Calculated properties

Li2ZnSnTe4 (space group No. 7), tin-119 Mössbauer spectra by r²SCAN+rVV10 → δ(Sn) relative to CaSnO3 or SnO2 1.79 mm/s, ΔEQ(Sn) -0.08 mm/s, principal component of the electric field gradient at the tin site 0.99 ×10²¹ V/m², EFG asymmetry (Sn) 0.25
La8Sn3Te4S (space group No. 166), tin-119 Mössbauer spectra by r²SCAN+rVV10 → δ(Sn) relative to CaSnO3 or SnO2 1.98 mm/s, ΔEQ(Sn) -0.11 mm/s, principal component of the electric field gradient at the tin site 1.32 ×10²¹ V/m², EFG asymmetry (Sn) 0.18
In3Ga8Sn (space group No. 160), tin-119 Mössbauer spectra by r2SCAN → δ(Sn) relative to CaSnO3 or SnO2 3.02 mm/s, ΔEQ(Sn) -0.10 mm/s, principal component of the electric field gradient at the tin site 1.15 ×10²¹ V/m², EFG asymmetry (Sn) 0.00
La2Pd2SnP (space group No. 187), tin-119 Mössbauer spectra by r2SCAN → δ(Sn) relative to CaSnO3 or SnO2 1.76 mm/s